First-principles data

r²SCAN gives PdAgZn$_{2}$ (P4/mmm, #123) a nearest neighbours (Pd–Zn) of 2.62 Å and a nearest neighbours (Ag–Zn) of 2.74 Å.
r²SCAN+rVV10 predicts that Tl2InBr3 (R-3c) has an electron effective mass of 0.35 m_e.
r²SCAN gives MgNi2In2 (P-3m1) a formation energy of -0.2 eV/atom.
r²SCAN predicts that Fe3Pt (R-3m) has a sizes of spin moments (with spin-orbit coupling, Fe) of 3.02 μB, a sizes of spin moments (with spin-orbit coupling, Pt) of 0.47 μB and a net spin moment (with spin-orbit coupling) of 9.14 μB per formula unit.